DFT (r2SCAN) predicts that a suspended (111)-oriented film, 0.62 nm in thickness, of nickel disilicide (NiSi2) (Fm-3m, cubic) ([1-21] transport at 300 K, 6 atomic layers, two Si-terminated surfaces with an as-cut outer Si–Ni interlayer distance of 0.78 Å) (remark: not checked against measurements; a slightly lower magnetic state may exist) has a ballistic conductance per unit width G/W of 4.95 G₀/nm, a specific ballistic conductance Gb/A of 0.617 ×10¹⁵ S/m², a conductance per unit cross section relative to bulk in the ballistic limit of 1.08 and a σ/σ_bulk (same constant τ) of 1.02.
DFT (r2SCAN) predicts that a suspended (11-20)-oriented film, 1.78 nm in thickness, of osmium (Os) (P63/mmc, hexagonal) (13 monolayers, 300 K, transport along [0001]) (remark: not checked against measurements; the relaxation wasn't fully converged; magnetic here, unlike the bulk, perhaps spuriously; functionals differ widely on its moments) has a ballistic conductance per unit width G/W of 22.0 G₀/nm, a specific ballistic conductance Gb/A of 0.958 ×10¹⁵ S/m², a conductance per unit cross section relative to bulk in the ballistic limit of 0.666, a σ/σ_bulk (same constant τ) of 0.408 and a G↑/(G↑ + G↓) in the ballistic limit (↑ = majority spin) of 54 %.
DFT (r2SCAN) gives a suspended (10-10)-oriented film, 1.17 nm in thickness, of ruthenium (Ru) (P63/mmc, hexagonal) (10 atomic planes, Ru termination top and bottom with bulk-truncated d12 = 0.78 Å, ordered O adsorption on the top side, coverage 8.7 atoms/nm², 300 K, I ∥ [1-210]) (remark: not checked against measurements; magnetic here, unlike the bulk, perhaps spuriously; functionals differ widely on its moments) a ballistic conductance per unit width G/W of 18.5 G₀/nm, a specific ballistic conductance Gb/A of 1.22 ×10¹⁵ S/m², a conductance per unit cross section relative to bulk in the ballistic limit of 0.840, a σ/σ_bulk (same constant τ) of 0.627, a G↑/(G↑ + G↓) in the ballistic limit (↑ = majority spin) of 51 % and a fraction of the adsorbate-free film's ballistic conductance along the same lattice direction of 0.890.
DFT (r2SCAN) predicts that a suspended (110)-oriented film, 3.98 nm in thickness, of tantalum (Ta) (Im-3m, cubic) (17 monolayers, 300 K, transport along [001]) (remark: not checked against measurements) has a ballistic conductance per unit width G/W of 84.8 G₀/nm, a specific ballistic conductance Gb/A of 1.65 ×10¹⁵ S/m², a conductance per unit cross section relative to bulk in the ballistic limit of 0.938 and a σ/σ_bulk (same constant τ) of 0.871.
DFT (r2SCAN) predicts that a free-standing 0.78 nm thick (111) film of RuAl (Pm-3m) (9 atomic layers, both faces Al-terminated, with 6.5 H atoms/nm² adsorbed in an ordered layer on the top face, 300 K, current along [10-1]) (remark: not checked against measurements) has a G_ball/W (ΔEF = -0.2 eV) of 7.25 G₀/nm, a G_ball/W (ΔEF = -0.1 eV) of 6.50 G₀/nm, a G_ball/W (ΔEF = +0.1 eV) of 6.20 G₀/nm and a G_ball/W (ΔEF = +0.2 eV) of 6.44 G₀/nm.
DFT (r2SCAN) gives a suspended (10-10)-oriented film, 1.68 nm in thickness, of molybdenum phosphide (MoP) (P-6m2, hexagonal) (asymmetric slab of 12 atomic layers, P-terminated top surface, T = 300 K, transport along [1-210]) (remark: not checked against measurements) a G_ball/W (ΔEF = -0.2 eV) of 11.7 G₀/nm, a G_ball/W (ΔEF = -0.1 eV) of 12.0 G₀/nm, a G_ball/W (ΔEF = +0.1 eV) of 11.5 G₀/nm and a G_ball/W (ΔEF = +0.2 eV) of 11.3 G₀/nm.
DFT (r2SCAN) gives a suspended (100)-oriented film, 0.54 nm in thickness, of copper (Cu) (Fm-3m, cubic) (3 monolayers, 300 K, transport along [001]) (remark: not checked against measurements) a G_ball/W (ΔEF = -0.2 eV) of 8.27 G₀/nm, a G_ball/W (ΔEF = -0.1 eV) of 8.19 G₀/nm, a G_ball/W (ΔEF = +0.1 eV) of 8.38 G₀/nm and a G_ball/W (ΔEF = +0.2 eV) of 8.44 G₀/nm.
RPBE on rescaled r²SCAN geometries predicts that a suspended (110)-oriented film, 0.69 nm in thickness, of PtAl (P213, cubic) (12 atomic layers, Al termination top and bottom, bulk-truncated d12 = 0.65 Å to the mixed Al/Pt layer, 300 K, I ∥ [1-10]) (remark: not checked against measurements) has a ballistic conductance per unit width G/W of 5.17 G₀/nm, a specific ballistic conductance Gb/A of 0.573 ×10¹⁵ S/m², a conductance per unit cross section relative to bulk in the ballistic limit of 2.54 and a σ/σ_bulk (same constant τ) of 1.84.
DFT (r2SCAN) gives a suspended (111)-oriented film, 1.33 nm in thickness, of iridium (Ir) (Fm-3m, cubic) (6 monolayers, 300 K, transport along [10-1]) (remark: not checked against measurements) a G_ball/W (ΔEF = -0.2 eV) of 32.0 G₀/nm, a G_ball/W (ΔEF = -0.1 eV) of 31.3 G₀/nm, a G_ball/W (ΔEF = +0.1 eV) of 31.4 G₀/nm and a G_ball/W (ΔEF = +0.2 eV) of 29.7 G₀/nm.
PBEsol on rescaled r²SCAN geometries predicts that a suspended (111)-oriented film, 0.71 nm in thickness, of scandium trialuminide (Al3Sc) (Pm-3m, cubic) (slab of 3 atomic layers, ordered O adlayer (3.5 atoms/nm²) on the top surface, 300 K, transport along [1-21]) (remark: not checked against measurements) has a G_ball/W (ΔEF = -0.2 eV) of 3.91 G₀/nm, a G_ball/W (ΔEF = -0.1 eV) of 3.93 G₀/nm, a G_ball/W (ΔEF = +0.1 eV) of 3.19 G₀/nm and a G_ball/W (ΔEF = +0.2 eV) of 3.31 G₀/nm.
RPBE on rescaled r²SCAN geometries gives a free-standing 0.2 nm thick (110) film of NiAl (Pm-3m) (1 atomic layer, 300 K, current along [001]) (remark: not checked against measurements) a G_ball/W (ΔEF = -0.2 eV) of 3.06 G₀/nm, a G_ball/W (ΔEF = -0.1 eV) of 2.39 G₀/nm, a G_ball/W (ΔEF = +0.1 eV) of 2.24 G₀/nm and a G_ball/W (ΔEF = +0.2 eV) of 2.32 G₀/nm.
RPBE on rescaled r²SCAN geometries predicts that a suspended (001)-oriented film, 1.93 nm in thickness, of titanium trialuminide (Al3Ti) (I4/mmm, tetragonal) (D022 structure, 9 atomic layers, both faces Al-terminated, 300 K, current along [110]) (remark: not checked against measurements) has a G_ball/W (ΔEF = -0.2 eV) of 9.51 G₀/nm, a G_ball/W (ΔEF = -0.1 eV) of 8.82 G₀/nm, a G_ball/W (ΔEF = +0.1 eV) of 8.46 G₀/nm and a G_ball/W (ΔEF = +0.2 eV) of 9.07 G₀/nm.
DFT (r2SCAN) predicts that a free-standing 0.57 nm thick (110) film of CuAl2 (I4/mcm) (5 atomic layers, both faces Al-terminated and cut 1.35 Å above the next Al layer, with 4.9 N atoms/nm² adsorbed in an ordered layer on the top face, 300 K, current along [001]) (remark: not checked against measurements) has a G_ball/W (ΔEF = -0.2 eV) of 2.49 G₀/nm, a G_ball/W (ΔEF = -0.1 eV) of 3.28 G₀/nm, a G_ball/W (ΔEF = +0.1 eV) of 4.06 G₀/nm and a G_ball/W (ΔEF = +0.2 eV) of 3.67 G₀/nm.
PBEsol on rescaled r²SCAN geometries gives a suspended (100)-oriented film, 0.77 nm in thickness, of nickel monosilicide (NiSi) (Pnma, orthorhombic) (12 atomic layers thick, terminated on each side by Si 0.87 Å above the next Ni plane before relaxation, ordered top-side Cl adsorption at 5.4×10¹⁴ atoms/cm², [001] transport at 300 K) (remark: not checked against measurements) a G_ball/W (ΔEF = -0.2 eV) of 3.65 G₀/nm, a G_ball/W (ΔEF = -0.1 eV) of 3.43 G₀/nm, a G_ball/W (ΔEF = +0.1 eV) of 3.74 G₀/nm and a G_ball/W (ΔEF = +0.2 eV) of 3.54 G₀/nm.
PBEsol on rescaled r²SCAN geometries gives a free-standing 0.39 nm thick (001) film of MoSi2 (I4/mmm) (3 atomic layers, both faces Si-terminated and cut 1.29 Å above the next Mo layer, 300 K, current along [110]) (remark: not checked against measurements; the relaxation wasn't fully converged; functionals differ widely on its moments) a G_ball/W (ΔEF = -0.2 eV) of 6.83 G₀/nm, a G_ball/W (ΔEF = -0.1 eV) of 7.19 G₀/nm, a G_ball/W (ΔEF = +0.1 eV) of 7.77 G₀/nm and a G_ball/W (ΔEF = +0.2 eV) of 6.79 G₀/nm.
DFT (r2SCAN) gives a suspended (110)-oriented film, 0.63 nm in thickness, of rhodium aluminide (RhAl) (Pm-3m, cubic) (slab of 3 atomic layers, ordered O adlayer (8 atoms/nm²) on the top surface, 300 K, transport along [1-10]) (remark: not checked against measurements) a G_ball/W (ΔEF = -0.2 eV) of 3.54 G₀/nm, a G_ball/W (ΔEF = -0.1 eV) of 3.16 G₀/nm, a G_ball/W (ΔEF = +0.1 eV) of 3.02 G₀/nm and a G_ball/W (ΔEF = +0.2 eV) of 3.24 G₀/nm.
DFT (r2SCAN) gives a suspended (11-20)-oriented film, 0.65 nm in thickness, of palladium silicide (Pd2Si) (P-62m, hexagonal) (asymmetric slab of 10 atomic layers, Pd-terminated top surface cut 0.44 Å above the next Pd plane, T = 300 K, transport along [0001]) (remark: not checked against measurements) a ballistic conductance per unit width G/W of 4.57 G₀/nm, a specific ballistic conductance Gb/A of 0.546 ×10¹⁵ S/m², a conductance per unit cross section relative to bulk in the ballistic limit of 1.16 and a σ/σ_bulk (same constant τ) of 0.881.
RPBE on rescaled r²SCAN geometries gives a free-standing 4.05 nm thick (111) film of Au (Fm-3m) (17 atomic layers, 300 K, current along [10-1]) (remark: not checked against measurements) a G_ball/W (ΔEF = -0.2 eV) of 44.7 G₀/nm, a G_ball/W (ΔEF = -0.1 eV) of 45.1 G₀/nm, a G_ball/W (ΔEF = +0.1 eV) of 46.2 G₀/nm and a G_ball/W (ΔEF = +0.2 eV) of 46.6 G₀/nm.
RPBE on rescaled r²SCAN geometries predicts that a suspended (010)-oriented film, 0.62 nm in thickness, of titanium disilicide (TiSi2) (Fddd, orthorhombic) (shortest axis: a, longest axis: c, atomic layers: 9, termination: Si on both faces (cut 0.72 Å above the next Ti layer), top-face adsorbate: ordered Cl, coverage: 4.9 atoms/nm², temperature: 300 K, transport direction: [10-1]) (remark: not checked against measurements) has a G_ball/W (ΔEF = -0.2 eV) of 3.12 G₀/nm, a G_ball/W (ΔEF = -0.1 eV) of 2.82 G₀/nm, a G_ball/W (ΔEF = +0.1 eV) of 3.03 G₀/nm and a G_ball/W (ΔEF = +0.2 eV) of 3.67 G₀/nm.
PBEsol + non-self-consistent spin-orbit coupling on rescaled r²SCAN geometries gives a suspended (110)-oriented film, 1.21 nm in thickness, of rhodium (Rh) (Fm-3m, cubic) (9 monolayers, 300 K, transport along [001]) (remark: not checked against measurements; functionals differ widely on its moments) a ballistic conductance per unit width G/W of 22.1 G₀/nm, a specific ballistic conductance Gb/A of 1.42 ×10¹⁵ S/m², a conductance per unit cross section relative to bulk in the ballistic limit of 0.606 and a σ/σ_bulk (same constant τ) of 0.322.
DFT (r2SCAN) predicts that a suspended (111)-oriented film, 3.07 nm in thickness, of cobalt disilicide (CoSi2) (Fm-3m, cubic) (30 atomic layers thick, terminated on each side by Si 0.77 Å above the next Co plane before relaxation, ordered top-side F adsorption at 8.2×10¹⁴ atoms/cm², [10-1] transport at 300 K) (remark: not checked against measurements) has a ballistic conductance per unit width G/W of 27.8 G₀/nm, a specific ballistic conductance Gb/A of 0.703 ×10¹⁵ S/m², a conductance per unit cross section relative to bulk in the ballistic limit of 0.880, a σ/σ_bulk (same constant τ) of 0.721 and a fraction of the adsorbate-free film's ballistic conductance along the same lattice direction of 0.929.
DFT (r2SCAN) gives a suspended (10-10)-oriented film, 1.77 nm in thickness, of tungsten carbide (WC) (P-6m2, hexagonal) (asymmetric slab of 14 atomic layers, C-terminated top surface, T = 300 K, transport along [0001]) (remark: not checked against measurements; magnetic here, unlike the bulk, perhaps spuriously; functionals differ widely on its moments; another spin state competes) a ballistic conductance per unit width G/W of 10.2 G₀/nm, a specific ballistic conductance Gb/A of 0.445 ×10¹⁵ S/m², a conductance per unit cross section relative to bulk in the ballistic limit of 2.01, a σ/σ_bulk (same constant τ) of 1.60 and a G↑/(G↑ + G↓) in the ballistic limit (↑ = majority spin) of 48 %.
RPBE on rescaled PBEsol geometries gives a suspended (100)-oriented film, 2.94 nm in thickness, of platinum (Pt) (Fm-3m, cubic) (15 monolayers, 300 K, transport along [001]) (remark: not checked against measurements) a ballistic conductance per unit width G/W of 63.3 G₀/nm, a specific ballistic conductance Gb/A of 1.64 ×10¹⁵ S/m², a conductance per unit cross section relative to bulk in the ballistic limit of 0.796 and a σ/σ_bulk (same constant τ) of 0.632.
RPBE on rescaled r²SCAN geometries predicts that a suspended (111)-oriented film, 0.73 nm in thickness, of tungsten (W) (Im-3m, cubic) (8 monolayers, 300 K, transport along [1-21]) (remark: not checked against measurements; functionals differ widely on its moments) has a ballistic conductance per unit width G/W of 6.48 G₀/nm, a specific ballistic conductance Gb/A of 0.680 ×10¹⁵ S/m², a conductance per unit cross section relative to bulk in the ballistic limit of 0.796, a σ/σ_bulk (same constant τ) of 0.261 and a G↑/(G↑ + G↓) in the ballistic limit (↑ = majority spin) of 54 %.